Simulation summary

At the r2SCAN meta-GGA level, an O atom (bonded to 1 In and 2 Ga; 3.00 Å from the defect) at an O vacancy holding one H (charge +1; as H on metal; the missing O was bonded to 1 In and 2 Ga; nearest metals Ga at 1.6 Å, In at 2.2 Å, Ga at 2.8 Å, In at 3.4 Å and Ga at 3.6 Å) in amorphous indium-gallium oxide (1:1 In:Ga) (remark: such values missed their lab check; a learned potential made the glass; includes a lasting rearrangement of the glass) shows a quadrupole coupling C_Q of ¹⁷O of 2.70 MHz and a field-gradient asymmetry η of 0.79. At the HSE06 on r2SCAN geometries level, an O atom (bonded to 2 Ga and 1 Zn; 3.80 Å from the defect) at an O vacancy (charge 0; the missing O was bonded to 2 Ga and 1 Zn; nearest metals Ga at 0.9 Å, Ga at 2.0 Å, Zn at 2.2 Å, Zn at 2.9 Å and Ga at 3.2 Å) in amorphous indium gallium zinc oxide with an atomic ratio of In:Ga:Zn = 2:3:1 (remark: such values missed their lab check; a learned potential made the glass; includes a lasting rearrangement of the glass) shows a quadrupole coupling C_Q of ¹⁷O of 4.43 MHz. According to r2SCAN meta-GGA, an O atom (bonded to 3 In; to 4 In without the defect; 2.52 Å from the defect) at an O vacancy (charge 0; the missing O was bonded to 2 In, 1 Ga and 1 Zn; nearest metals Zn at 1.5 Å, Ga at 1.7 Å, In at 2.2 Å, In at 2.7 Å and In at 3.2 Å) in amorphous In-Ga-Zn oxide (In:Ga:Zn = 3:2:1) (remark: such values missed their lab check; a learned potential made the glass) has a quadrupole coupling C_Q of ¹⁷O of 4.17 MHz and a field-gradient asymmetry η of 0.55. At the HSE06 on r2SCAN geometries level, an O atom (bonded to 3 Ga; 3.23 Å from the defect) (the higher in coupling of 2 such) at interstitial H (charge -1; as a hydroxyl; nearest metals Ga at 2.4 Å, Ga at 2.6 Å, Ga at 2.6 Å, Ga at 2.7 Å and Ga at 2.8 Å) in am-Ga2O3 (remark: such values missed their lab check; a learned potential made the glass; metals trap two of the electrons; includes a lasting rearrangement of the glass) shows a quadrupole coupling C_Q of ¹⁷O of 6.79 MHz. According to r2SCAN meta-GGA, an O atom (bonded to 2 In and 2 Zn; 3.05 Å from the defect) at interstitial H (charge -1; as a hydroxyl; nearest metals Zn at 2.4 Å, Zn at 2.5 Å, In at 2.9 Å, Zn at 3.0 Å and In at 3.1 Å) in amorphous indium-zinc oxide (1:2 In:Zn) (remark: such values missed their lab check; a learned potential made the glass; it may ionize in a larger cell; metals trap two of the electrons, and in HSE06 such forms are almost never as stable as charge +1; includes a lasting rearrangement of the glass) has a quadrupole coupling C_Q of ¹⁷O of -2.66 MHz and a field-gradient asymmetry η of 0.59. According to LAK on r2SCAN geometries, an O atom (bonded to 2 In and 2 Zn; 2.87 Å from the defect) at interstitial H (charge -1; as a hydroxyl; nearest metals Zn at 2.5 Å, Zn at 2.6 Å, In at 2.7 Å, In at 2.8 Å and In at 2.9 Å) in amorphous In-Zn oxide (In:Zn = 2:1) (remark: such values missed their lab check; a learned potential made the glass; metals trap two of the electrons, and in HSE06 such forms are almost never as stable as charge +1; includes a lasting rearrangement of the glass) has a quadrupole coupling C_Q of ¹⁷O of 2.04 MHz. According to LAK on r2SCAN geometries, an O atom (bonded to 2 In and 2 Zn; 3.79 Å from the defect) at an O vacancy holding one H (charge -1; as H on metal; the missing O was bonded to 1 In, 1 Ga and 1 Zn; nearest metals Ga at 1.8 Å, Zn at 2.1 Å, In at 2.6 Å, Zn at 3.0 Å and Ga at 3.2 Å) in amorphous indium gallium zinc oxide with an atomic ratio of In:Ga:Zn = 1:2:1 (remark: such values missed their lab check; a learned potential made the glass; it may ionize in a larger cell; metals trap two of the electrons, and in HSE06 such forms are almost never as stable as charge +1) has a quadrupole coupling C_Q of ¹⁷O of 1.08 MHz. At the LAK on r2SCAN geometries level, an O atom (bonded to 1 Ga and 2 Zn; 1.83 Å from the defect) at interstitial H (charge +1; as a hydroxyl; nearest metals Ga at 2.4 Å, Zn at 2.5 Å, Ga at 2.6 Å, Zn at 3.1 Å and Zn at 3.1 Å) in amorphous gallium-zinc oxide (1:1 Ga:Zn) (remark: such values missed their lab check; a learned potential made the glass; includes a lasting rearrangement of the glass; the sign means little, as η is near 1) shows a quadrupole coupling C_Q of ¹⁷O of -3.61 MHz. At the LAK on r2SCAN geometries level, an O atom (bonded to 1 In, 1 Ga and 1 Zn; 3.92 Å from the defect) at interstitial H (charge +1; as a hydroxyl; nearest metals Zn at 2.4 Å, Zn at 2.5 Å, In at 2.6 Å, Ga at 2.6 Å and Ga at 2.8 Å) in amorphous In-Ga-Zn oxide (In:Ga:Zn = 4:1:1) (remark: such values missed their lab check; a learned potential made the glass) shows a quadrupole coupling C_Q of ¹⁷O of 4.85 MHz. At the HSE06 on r2SCAN geometries level, an O atom (bonded to 3 In and 1 Ga; 2.59 Å from the defect) at an O vacancy with one H 3.6 Å away (charge -1; as H on metal; the missing O was bonded to 2 In and 1 Zn; the metals nearest to the vacant site are Zn at 1.4 Å, Ga at 1.5 Å, In at 2.4 Å, Zn at 2.9 Å and Zn at 3.5 Å) in a-InGaZnO4 (cooling rate 3 K/ps) (remark: such values missed their lab check; a learned potential made the glass; metals trap two of the electrons, and in HSE06 such forms are almost never as stable as charge +1) shows a quadrupole coupling C_Q of ¹⁷O of -2.26 MHz. According to LAK on r2SCAN geometries, an O atom (bonded to 2 Ga and 2 Zn; 3.74 Å from the defect) at an O vacancy holding two H (charge 0; as two H on metals; the missing O was bonded to 3 Ga; nearest metals Ga at 1.8 Å, Ga at 2.1 Å, Ga at 2.2 Å, Ga at 3.1 Å and Zn at 3.4 Å) in amorphous gallium-zinc oxide (5:1 Ga:Zn) (remark: such values missed their lab check; a learned potential made the glass; the sign means little, as η is near 1) has a quadrupole coupling C_Q of ¹⁷O of -2.54 MHz. At the r2SCAN meta-GGA level, an O atom (bonded to 2 In and 1 Zn; 3.11 Å from the defect) at an O vacancy (charge 0; the missing O was bonded to 3 In; nearest metals In at 1.9 Å, In at 2.0 Å, In at 2.6 Å, Ga at 2.7 Å and Ga at 3.2 Å) in amorphous indium gallium zinc oxide with an atomic ratio of In:Ga:Zn = 2:1:3 (remark: such values missed their lab check; a learned potential made the glass) shows a quadrupole coupling C_Q of ¹⁷O of 5.13 MHz and a field-gradient asymmetry η of 0.36. According to LAK on r2SCAN geometries, an O atom (bonded to 4 Ga; 2.75 Å from the defect) at an O vacancy (charge +2; the missing O was bonded to 1 In and 2 Ga; nearest metals Ga at 2.2 Å, In at 2.3 Å, Ga at 2.7 Å, Ga at 2.9 Å and Ga at 3.3 Å) in amorphous indium-gallium oxide (1:5 In:Ga) (remark: such values missed their lab check; a learned potential made the glass) has a quadrupole coupling C_Q of ¹⁷O of -3.81 MHz. At the LAK on r2SCAN geometries level, an O atom (bonded to 2 In and 1 Ga; to 2 In, 1 Ga and 1 Zn without the defect; 3.08 Å from the defect) at an O vacancy with one H 2.6 Å away (charge -1; as H on metal; the missing O was bonded to 3 In; the metals nearest to the vacant site are In at 1.9 Å, In at 2.2 Å, In at 2.3 Å, In at 2.9 Å and Zn at 3.2 Å) in amorphous indium gallium zinc oxide with an atomic ratio of In:Ga:Zn = 10:1:1 (remark: such values missed their lab check; a learned potential made the glass; it may ionize in a larger cell; metals trap two of the electrons, and in HSE06 such forms are almost never as stable as charge +1) shows a quadrupole coupling C_Q of ¹⁷O of 3.89 MHz. At the HSE06 on r2SCAN geometries level, an O atom (bonded to 1 Ga and 3 Zn; 3.71 Å from the defect) at an O vacancy with one H 3.6 Å away (charge -1; as H on metal; the missing O was bonded to 4 Zn; the metals nearest to the vacant site are Zn at 1.6 Å, In at 1.6 Å, Zn at 1.9 Å, Zn at 3.3 Å and Zn at 3.5 Å) in amorphous indium gallium zinc oxide with an atomic ratio of In:Ga:Zn = 1:3:6 (remark: such values missed their lab check; a learned potential made the glass; metals trap two of the electrons, and in HSE06 such forms are almost never as stable as charge +1) shows a quadrupole coupling C_Q of ¹⁷O of 2.60 MHz. According to r2SCAN meta-GGA, an O atom (bonded to 1 Ga and 2 Zn; 3.15 Å from the defect) at an O vacancy with one H 3.9 Å away (charge -1; as H on metal; the missing O was bonded to 1 Ga and 3 Zn; the metals nearest to the vacant site are Zn at 1.5 Å, Zn at 1.6 Å, Zn at 1.8 Å, Zn at 2.0 Å and Zn at 3.3 Å) in amorphous gallium-zinc oxide (1:2 Ga:Zn) (remark: such values missed their lab check; a learned potential made the glass; metals trap two of the electrons, and in HSE06 such forms are almost never as stable as charge +1; the sign means little, as η is near 1) has a quadrupole coupling C_Q of ¹⁷O of -4.24 MHz and a field-gradient asymmetry η of 0.97. According to r2SCAN meta-GGA, an O atom (bonded to 3 Ga; 2.67 Å from the defect) at interstitial H (charge -1; as H on metal; nearest metals Zn at 1.6 Å, Ga at 1.9 Å, Ga at 2.9 Å, Ga at 2.9 Å and Ga at 3.0 Å) in amorphous Ga-Zn oxide (Ga:Zn = 2:1) (remark: such values missed their lab check; a learned potential made the glass; usually not the lowest form at this charge) has a quadrupole coupling C_Q of ¹⁷O of 5.33 MHz and a field-gradient asymmetry η of 0.09. According to r2SCAN meta-GGA, an O atom (bonded to 3 Ga at 1.87 to 2.05 Å) in amorphous indium-gallium oxide (1:2 In:Ga) (defect-free, quenched sample 5) (remark: such values missed their lab check; a learned potential made the glass) has a quadrupole coupling C_Q of ¹⁷O of 4.70 MHz and a field-gradient asymmetry η of 0.08. According to r2SCAN meta-GGA, an O atom (bonded to 3 In; 3.72 Å from the defect) at interstitial H (charge -1; as H on metal; nearest metals Ga at 1.5 Å, In at 2.5 Å, Ga at 2.6 Å, Ga at 3.1 Å and In at 3.4 Å) in amorphous indium-gallium oxide (2:1 In:Ga) (remark: such values missed their lab check; a learned potential made the glass; usually not the lowest form at this charge; includes a lasting rearrangement of the glass) has a quadrupole coupling C_Q of ¹⁷O of 5.13 MHz and a field-gradient asymmetry η of 0.32. According to r2SCAN meta-GGA, an O atom (neighbours Ga at 1.87 Å (which has 4 O), Zn at 2.00 Å (4 O), Zn at 2.07 Å (4 O), Zn at 2.15 Å (4 O); 3.15 Å from the defect) at an O vacancy (charge +2; the missing O was bonded to 1 In, 1 Ga and 2 Zn; nearest metals Zn at 2.6 Å, In at 2.6 Å, Ga at 2.7 Å, Zn at 2.8 Å and Ga at 3.2 Å) in amorphous indium gallium zinc oxide with an atomic ratio of In:Ga:Zn = 1:1:4 (remark: such values missed their lab check; a learned potential made the glass) has a quadrupole coupling C_Q of ¹⁷O of -2.68 MHz and a field-gradient asymmetry η of 0.42. According to LAK on r2SCAN geometries, an O atom (bonded to 4 Zn; to 3 Zn without the defect; 2.79 Å from the defect) at interstitial H (charge -1; as H on metal; nearest metals Zn at 1.6 Å, Zn at 1.7 Å, Ga at 3.3 Å, Zn at 3.4 Å and Zn at 3.5 Å) in amorphous gallium-zinc oxide (1:5 Ga:Zn) (remark: such values missed their lab check; a learned potential made the glass; usually not the lowest form at this charge; includes a lasting rearrangement of the glass) has a quadrupole coupling C_Q of ¹⁷O of 1.34 MHz. According to HSE06 on r2SCAN geometries, an O atom (bonded to 4 Zn; 3.06 Å from the defect) at interstitial H (charge -1; as H on metal; nearest metals Zn at 1.7 Å, Zn at 1.7 Å, Zn at 2.6 Å, In at 2.6 Å and In at 3.3 Å) in amorphous In-Zn oxide (In:Zn = 1:5) (remark: such values missed their lab check; a learned potential made the glass; usually not the lowest form at this charge) has a quadrupole coupling C_Q of ¹⁷O of -2.57 MHz. At the r2SCAN meta-GGA level, an O atom (bonded to 4 In; 3.66 Å from the defect) at an O vacancy holding two H (charge +2; as one H on metal and a hydroxyl; the missing O was bonded to 3 In and 1 Ga; nearest metals In at 2.1 Å, Ga at 2.2 Å, In at 2.2 Å, In at 2.5 Å and In at 3.4 Å) in amorphous In-Ga oxide (In:Ga = 3:1) (remark: such values missed their lab check; a learned potential made the glass) shows a quadrupole coupling C_Q of ¹⁷O of -1.94 MHz and a field-gradient asymmetry η of 0.52. According to r2SCAN meta-GGA, an O atom (bonded to 3 In; to 4 In without the defect; 3.64 Å from the defect) at an O vacancy holding two H (charge 0; as two H on metals; the missing O was bonded to 2 In and 1 Ga; nearest metals In at 1.8 Å, Ga at 2.0 Å, In at 2.9 Å, Zn at 3.1 Å and In at 3.3 Å) in amorphous indium gallium zinc oxide with an atomic ratio of In:Ga:Zn = 3:1:1 (remark: such values missed their lab check; a learned potential made the glass; includes a lasting rearrangement of the glass) has a quadrupole coupling C_Q of ¹⁷O of 3.42 MHz and a field-gradient asymmetry η of 0.12.